Simulation summary

We ran DFT-r2SCAN on Ba3Al2Ge4 [C2/m] and found that its mean interband ε″ (800–2500 nm) is 9.3.
When LaNiSn₂ [Cmcm, orthorhombic] is calculated with DFT-r2SCAN, the mean interband ε″ (800–2500 nm) is 22.
We ran DFT-r2SCAN on Sc₆Sb₃AsSe₂ [C2/m, monoclinic] and found that its mean interband ε″ (800–2500 nm) is 7.1.
When Na₂Sr₆Rh [Fm3̄m, cubic] is calculated with DFT-r2SCAN, the mean interband ε″ (800–2500 nm) is 28.